interstitial B near the interface of SiO2 on Si3N4, 1.1 Å into the amorphous Si3N4 from interface 2, bonded to 1 N + 2 O at charge +3, bonded to 1 N + 1 O + 1 Si at charge -1, Fermi level at the VBM of amorphous Si3N4, against α-rhombohedral B / HISS (remark: one site in one model; includes a wider rearrangement of the stack; not converged with the cell's size; not checked against measurements) / formation energy (charge -1): 5.02 eV
elementary step HI* → H* + I* on Cl/Rh(111) (Cl precoverage 7.0 nm⁻²), 1.01 nm² cell / harmonic transition-state theory on rev-vdW-DF2 (remark: this method missed its lab check on clean surfaces' barriers; an adsorbed state may be short-lived) / log10 of the forward rate constant in s⁻¹ (200 °C): 11.3 / log10 of the forward rate constant in s⁻¹ (300 °C): 11.6 / log10 of the forward rate constant in s⁻¹ (400 °C): 11.9
cubic tantalum(IV) carbide, diffusion of Ta-site Ni via Ta vacancies, path: the lowest for long-range travel / r2SCAN (remark: not checked against measurements) / migration barrier: 3.69 eV
P42/nmc-phase Hf0.5Zr0.5O2 whose cation sites are 6.25% Mg and whose O sites are 3.12% vacant, the vacancies compensating the dopant, clamped to the polar phase's (111) plane at 0% biaxial strain, in its own lowest orientation, one quasi-random Hf15Zr15Mg2O62 cell / HSE06 on r2SCAN+rVV10 geometries (remark: not checked against measurements; the tetragonal cell is distorted, and is tetragonal only on average) / highest filled level relative to the polar Pca21 film's (aligned at the anions): -0.12 eV / lowest empty level relative to the polar Pca21 film's (aligned at the anions): 0.28 eV
NiF2(110) surface, reaction Ni* + F* + HBr(g) → NiBr* + HF(g) at a top Ni atom (originally bonded to 5 F), 1.20 nm² cell / RPBE//r2SCAN+rVV10 (remark: not checked against measurements; a state may be metastable) / reaction energy of the ligand's uptake: 0.16 eV
cubic Mo3Si (trimolybdenum silicide) in Pm-3n, He(i), most stable site, He next to 3 Mo and 2 Si / r2SCAN (remark: rough, from a coarse k-mesh) / relaxation volume: 6.9 Å³
amorphous In-Ga-Zn oxide (In:Ga:Zn = 4:1:1), In atom (neighbours O at 2.13, 2.14, 2.14 and 2.15 Å; H at 1.85 Å; nearest metal In at 3.28 Å; 1.85 Å from the defect) at interstitial H (charge -1; as H on metal; nearest metals In at 1.8 Å, In at 2.1 Å, Zn at 3.0 Å, In at 3.1 Å and In at 3.4 Å) / r2SCAN (remark: such values missed their lab check, which had only other elements; a learned potential made the glass; usually not the lowest form at this charge) / quadrupole coupling C_Q of ¹¹⁵In: 208 MHz / field-gradient asymmetry η: 0.48
bare 4H-SiC(11-20), C atom (in C5H7O2; bonded to O and 3 C; one of 2 alike) of reacted acetylacetone (enol) (split into C5H7O2 (on C and Si) and H (on C)), coverage 0.93 per nm² / r2SCAN+rVV10 (remark: other products may be lower) / bond length C-O: 1.42 Å / shortest bond length C-C: 1.50 Å / longest bond length C-C: 1.53 Å / height above the adsorbate-free surface's top heavy atom: 2.2 Å
bare Ru(0001), one impact of a neutral 35 eV Ar atom, incident along the normal, on a line that passes 0.77 Å from Ru at the top and 1.30 Å from Ru 2.0 Å below the top, slab at 0 K / r2SCAN molecular dynamics (remark: one trajectory, not a mean) / kinetic energy of the reflected Ar: 14.79 eV / share of its energy that the reflected Ar keeps: 42.3 % / exit angle of the reflected Ar (from the normal): 35 degrees / scattering angle of the reflected Ar (from its incident direction): 145 degrees
cleavage of the Si–N bond of the silicon nitride cluster model SiF3-NHSiH3 by H3PO4 in aqueous solution, 4 further explicit waters, etchant at 1 mol/L, associative path / ωB97M-V/SMD//B3LYP-D4 (remark: this method missed its lab check) / electronic energy of the first transition state relative to the separated reactants (Si-O forms): -33.5 kJ/mol / electronic energy of the first intermediate relative to the separated reactants (adduct): -61.7 kJ/mol / electronic energy of the second transition state relative to the separated reactants (H transfer): -41.3 kJ/mol / electronic energy of the second intermediate relative to the separated reactants (adduct): -74.5 kJ/mol / electronic energy of the third transition state relative to the separated reactants (Si-O forms): -67.9 kJ/mol / electronic energy of the third intermediate relative to the separated reactants (adduct): -115.0 kJ/mol
Ga/Sb co-substituted anatase TiO2 with 1 Ga and 1 Sb on the Ti sublattice per 16 f.u., lowest arrangement found, stress-free, space group Pm, the ideal anatase cell's axes a ≤ b, single domain at 0 K and fixed strain / r2SCAN+rVV10 with PBEsol's Born charges and ε∞ (remark: this method missed its lab check) / permittivity between fields of ±1 MV/cm (along b): 50.1 / polarization induced by 1 MV/cm (along b, in the stiffer sense): 4.34 μC/cm² / energy density stored at 1 MV/cm (along b, in the stiffer sense): 2.16 J/cm³ / polarization induced by 1 MV/cm (along b, in the softer sense): 4.36 μC/cm² / energy density stored at 1 MV/cm (along b, in the softer sense): 2.18 J/cm³
orthorhombic HfO2 (hafnium(IV) oxide) in Pca2_1, N(O)–H(i), charge +2, at a 3-fold site of O, C1 symmetry, local vibrational mode: the 2nd highest of 4, a bend or wag of H across its bond to N / RPBE at r2SCAN's lattice / harmonic wavenumber: 1334 cm-1